Calculations on the reaction N-H* + SnCl4 → N-SnCl3* + HCl on a-Si₃N₄ with an areal density of 4.3 per nm² for NH₂ and 4.3 per nm² for NH (1.16 nm² cell) with HSE06-D3(BJ)//r2SCAN+rVV10 (remark: r2SCAN+rVV10 missed its lab check on barriers; its edge-sharing tetrahedra may be unusually reactive; one patch of a glass that a learned potential made; the saddle may be that of another motion; the slab has a lower form) yield a ΔE‡ (from the adsorbed state) of 0.73 eV, a transition-state energy relative to the separated reactants of -0.98 eV and a maximum activation energy from any minimum along the reaction path of 0.93 eV. With r2SCAN+rVV10, we obtain for the ligand transfer F* + Sn(acac)2 → acac* + SnF(acac), which hands acac to a top Zn atom (originally bonded to 4 F and 1 O) on fluorinated wz-ZnO(10-10), 11.9 F nm⁻² (1.34 nm² cell) (remark: this method missed its lab check on barriers; a higher saddle may lie on the way; a lower path may exist; the barrier may be largely the molecule's release from another site; the saddle may be that of another motion; the surface is metastable, as it has a lower form) a ΔE‡ relative to the adsorbed state of 0.57 eV, a transition-state energy relative to the separated reactants of -1.12 eV and a reverse activation energy from the adsorbed products of 1.40 eV.